First-principles data

antiperovskite Lu3InN (Pm-3m) was studied in SevenNet-l3i5 (machine-learned potential), where its ΔEf equals -1.04 eV per atom.
Ag₃Au₃Sn₂ (R3̄m) was studied in AM05 (remark: doubtful: it includes the strain energy of another functional's geometry), where its ΔEf equals -0.04 eV per atom.
Within DFT (PBEsol), TiIn (Pm3̄m) (remark: doubtful: it includes the strain energy of another functional's geometry) is found to have a ΔEf of -0.05 eV per atom.
CuAl3 (P4/mmm) was studied in DFT (PBE), where its ΔEf equals -0.10 eV per atom.
Within optB88-vdW, HfZr₂Ti₃N₆ (Cm) (remark: doubtful: it includes the strain energy of another functional's geometry) is found to have a ΔEf of -2.12 eV per atom.
PdSe2 (Pa-3) (started as pyrite) was studied in DFT (LDA), where its ΔEf equals -0.31 eV per atom.
Within DFT (PBEsol), NbSi4C5 (R3m) is found to have a ΔEf of -0.09 eV per atom.
In experiments on YAlO3 (perovskite, Pnma), the formation enthalpy is -1813.4 kJ/mol (298 K). yttrium monoaluminate (YAlO₃) (R3̄c) (started as R3c) was studied in DFT (PBE), where its ΔEf equals -3.28 eV per atom.
Pb₂SeCTe₅ (P3m1) was studied in DFT (r2SCAN) (remark: doubtful: it includes the strain energy of another functional's geometry), where its ΔEf equals 0.39 eV per atom.
Sn₅C₃ (P4̄3m) was studied in PBE+D3, where its ΔEf equals 0.96 eV per atom.
TaNbN₂ (P6̄m2) was studied in PET-OMAD-S (machine-learned potential), where its ΔEf equals -1.31 eV per atom.
Within LAK, AgCuSn₂ (Pmma) (remark: doubtful: it includes the strain energy of another functional's geometry) is found to have a ΔEf of 0.26 eV per atom.
RuNi₂Al₆ (P3̄m1) was studied in PET-OMat-S (machine-learned potential), where its ΔEf equals -0.39 eV per atom.
Within rSCAN, SnSiGe₂ (R3m) (remark: doubtful: it includes the strain energy of another functional's geometry) is found to have a ΔEf of 0.09 eV per atom.
When Na2S (Fm-3m) is measured, the formation enthalpy is -364.8 kJ/mol (298 K). Na2S (Pnma) was studied in PET-OMAD-S (machine-learned potential), where its ΔEf equals -1.04 eV per atom.
TaNbP2 (P4/mmm) was studied in PET-MAD-S 1.6 (machine-learned potential), where its ΔEf equals -0.55 eV per atom.